DFT results

[r²SCAN+rVV10] Al2O3(1-102) (α phase) with a hydroxylated surface of 4.1 terminal and 4.1 bridging OH per square nanometre, etch step *Al + *OH + HF(g) + H2O(g) → *Al-F + H2O(g) + H2O(g) (HF turning OH into H2O, with H2O as the proton's relay), 1.22 nm² surface cell: highest occupied level of the slab relative to the vacuum level before reaction = -6.54 eV, lowest unoccupied level of the slab relative to the vacuum level before reaction = -1.35 eV, E_HOMO − E_vac of the slab (after the step, any gaseous product desorbed) = -6.80 eV, position of the slab's lowest empty electronic level after the step and loss of any gaseous product (vacuum level set to zero) = -1.60 eV
[r²SCAN+rVV10] a-SiO2 surface at a coverage of 4.1 F nm⁻², etch step (*O)SiF3 + NF3(g) → *ONF2 + SiF4(g) (NF3 breaking the last Si-O back bond; once the site has reacted with 1 HF), Si site with initial Si-F bond lengths of 1.56, 1.57 and 1.57 Å and Si-O of 1.61 Å, cleavage of the 1.61 Å bond, 1.45 nm² surface cell (remark: one edge is a state of the slab's back; one patch of a glass that a learned potential made; one site of one small amorphous model; the surface is metastable, as it has a lower form): highest occupied level of the slab relative to the vacuum level before reaction = -8.87 eV, lowest unoccupied level of the slab relative to the vacuum level before reaction = -2.41 eV, E_HOMO − E_vac of the slab (after the step, any gaseous product desorbed) = -8.50 eV